Simulation summary

Q: What does r2SCAN give for Ba2CaSnSe2S2 (space group P2/m)?
A: The ρ is 4.522 g/cm³, the avg. NN distance rNN is 3.052 Å, the length of lattice vector a is 7.590 Å, the unit-cell parameter b is 4.396 Å, the unit-cell edge length c is 7.652 Å and the interaxial angle β in the conventional cell is 109.5 °.

Q: What does r2SCAN give for WCoAl5 (space group P4/mmm)?
A: The ρ is 6.069 g/cm³, the avg. NN distance rNN is 2.504 Å, the length of lattice vector a is 4.066 Å, the unit-cell edge length c is 6.251 Å and the average nearest-neighbor distance at the 12-coordinate W site is 2.780 Å.

Q: What does r2SCAN give for Sc2SbAsO6 (space group R3m)?
A: The ρ is 4.328 g/cm³, the avg. NN distance rNN is 1.930 Å, the length of lattice vector a is 5.808 Å, the unit-cell edge length c is 15.08 Å and the average nearest-neighbor distance at the 3-coordinate Sb site is 1.997 Å.

As measured, Bi2Te3 (R-3m) has a density of 7.73 g/cm³ (298 K).
Task: estimate the r2SCAN+D3(BJ) result for dibismuth tritelluride (space group C2/m).
Answer: ρ 7.666 g/cm³, avg. NN distance rNN 2.948 Å, length of lattice vector a 15.73 Å, unit-cell parameter b 4.321 Å, unit-cell edge length c 10.24 Å and interaxial angle β in the conventional cell 94.56 °

Q: What does r2SCAN give for VMo2W3 (space group P4/mmm)?
A: The ρ is 14.33 g/cm³, the avg. NN distance rNN is 2.705 Å, the length of lattice vector a is 3.133 Å, the unit-cell edge length c is 9.376 Å and the average nearest-neighbor distance at the 14-coordinate Mo site is 2.899 Å.

Task: estimate the r2SCAN result for ScSi2NbO8 (space group I-4m2).
Answer: ρ 4.293 g/cm³, avg. NN distance rNN 1.697 Å, length of lattice vector a 6.491 Å, unit-cell edge length c 5.913 Å and average nearest-neighbor distance at the 8-coordinate Sc site 2.194 Å

In the lab, unstrained Mg2GeO4 (spinel, Fd-3m) shows a density of 4.389 g/cm³ (single crystal, 298 K).
Q: What does r2SCAN give for spinel magnesium orthogermanate (+2% (001) biaxial strain)?
A: The ρ is 4.283 g/cm³, the avg. NN distance rNN is 1.865 Å, the shortest Ge–X distance (X in the first shell) is 1.792 Å, the longest center-to-vertex distance in the Ge coordination polyhedron is 1.792 Å and the strain along the (001) plane normal is -1.584 %.

Q: What does r2SCAN give for Mg2Sc6FeCo3 (space group I4mm)?
A: The ρ is 4.163 g/cm³, the avg. NN distance rNN is 2.767 Å, the length of lattice vector a is 4.497 Å, the unit-cell edge length c is 21.73 Å, the average bond length from Co to its 8 closest atoms is 2.724 Å and the average bond length from Fe to its 8 closest atoms is 2.716 Å.

Q: What does r2SCAN give for ScPdAs (space group F-43m)?
A: The ρ is 6.609 g/cm³, the avg. NN distance rNN is 2.643 Å, the length of lattice vector a is 6.104 Å and the average nearest-neighbor distance at the 4-coordinate As site is 2.643 Å.

Task: estimate the r2SCAN result for Ag2CdGeS2Se2 (space group Fmm2).
Answer: ρ 5.242 g/cm³, avg. NN distance rNN 2.392 Å, length of lattice vector a 8.023 Å, unit-cell parameter b 8.249 Å, unit-cell edge length c 11.93 Å and average nearest-neighbor distance at the 4-coordinate Ge site 2.311 Å

Task: estimate the PBEsol result for CrWCl5F (space group P1) (remark: not the ground state).
Answer: ρ 4.556 g/cm³, avg. NN distance rNN 2.234 Å, length of lattice vector a 5.803 Å, unit-cell parameter b 5.809 Å, unit-cell edge length c 6.215 Å and average bond length from F to its 2 closest atoms 2.030 Å

Task: estimate the HSE06 result for LaLuNb2O8 (space group I-4).
Answer: ρ 6.681 g/cm³, avg. NN distance rNN 1.950 Å, length of lattice vector a 5.270 Å, unit-cell edge length c 11.23 Å and average nearest-neighbor distance at the 8-coordinate Lu site 2.365 Å